ordered K1.5Na1.5SbO4 (P2) | PBEsol | incompressibility 64 GPa
F16 Te1 W3 (P1), neutral V_W | r2SCAN+rVV10 | ΔM_tot per vacancy 0.00 Bohr magnetons
Hf2 Mn1 N4 Sc1 (P4/mmm) | r²SCAN | calculated density 9.51 g/cm3 | energy relative to competing phases 9 meV per atom | cohesive energy 6.61 eV per atom | N(EF) 0.23 per eV per atom
La1 Rh1 Si3 (I4mm) | r²SCAN | net spin moment 0.0 Bohr magnetons per atom
BiAsO4 (P21/m) | r²SCAN | calculated density 6.48 g/cm3 | energy relative to competing phases 7 meV per atom | cohesive energy 4.17 eV per atom; vs experimental value: BiAsO4 (monoclinic, P21/c): density = 7.14 g/cm³ (298 K)
As2 Ge1 O7 (P21) | r2SCAN+rVV10 | incompressibility 74 GPa
Hf2 Rh7 Sb7 Ta4(001) surface (P1) | r²SCAN (remark: may be polar) | specific surface energy 1.7 J/m2
Pt5 Si1 Ti1 (P4/mmm) | PBEsol | shear elastic modulus 109 GPa | Young's modulus (Y) 285 GPa